Computed values

- Hf<sub>5</sub>ZrN<sub>6</sub> [P-6m2]: MACE-MPA-0 (machine-learned potential) bulk modulus 263 GPa
- YSc2N3 [Immm]: SevenNet-l3i5 (machine-learned potential) bulk modulus 180 GPa
- Si-XII: LDA bulk modulus 89 GPa; vs experiment: bulk modulus 108 GPa (Si-XII (r8), pressure derivative fixed at 5, compression)
- YTaO<sub>4</sub> [Cmmm]: PBEsol bulk modulus 186 GPa
- ordered In<sub>0.5</sub>Sc<sub>0.5</sub>N [P4/mmm]: revPBE bulk modulus 164 GPa
- WPt<sub>6</sub>Al<sub>6</sub> [Cm]: PET-OMat-S (machine-learned potential) bulk modulus 145 GPa
- In6PN5 [P31m]: GFN1-xTB (tight binding) bulk modulus 73 GPa
- Nb<sub>3</sub>WO<sub>8</sub> [Cmmm]: PET-OMat-S (machine-learned potential) bulk modulus 217 GPa